Calculated properties

## Cs2IrClBr5 (space group I4mm)
GGA-PBEsol results
remark: without LO-TO splitting
highest zone-center phonon: 303 cm⁻¹

## CoSb2O6 (space group P-31m)
GGA-PBEsol results
remark: not the ground state; without LO-TO splitting
highest zone-center phonon: 623 cm⁻¹

## La2Au4Ag3 (space group Fmmm)
GGA-PBEsol results
remark: without LO-TO splitting
highest zone-center phonon: 230 cm⁻¹

## Cs2CuAuBr6 (space group I4/mmm)
GGA-PBEsol results
remark: without LO-TO splitting
highest zone-center phonon: 299 cm⁻¹

## MgZr3Pt2PdIn2 (space group Amm2)
GGA-PBEsol results
remark: without LO-TO splitting
highest zone-center phonon: 320 cm⁻¹

## Ta2SnO6 (space group C2/m)
MACE-MPA-0 (machine-learned potential) results
remark: without LO-TO splitting
highest zone-center phonon: 792 cm⁻¹

## MgSeO4 (space group I-4)
LDA results
remark: without LO-TO splitting
highest zone-center phonon: 904 cm⁻¹

## CdSn4Te5 (space group I4/mmm)
GGA-PBEsol results
remark: without LO-TO splitting
highest zone-center phonon: 122 cm⁻¹